1. α-quartz SiO₂ (P3₂21), yttrium replacing silicon, charge 0, spin 1/2, about C1 symmetry, nucleus: Si with 4 O at 1.60 to 1.67 Å, 1.67 Å from the atom with the most spin: DD-PBE0 on HSE06 geometries atomic spin population (Voronoi partitioning) -0.003 electrons
2. Si, magnesium at a substitutional site, charge -1, spin 1/2, about C3v symmetry, nucleus: Si with 3 Si at 2.32 to 2.33 Å and 1 Mg at 2.66 Å, with the most spin: PBEsol on HSE06 geometries atomic spin population (Voronoi partitioning) 0.273 electrons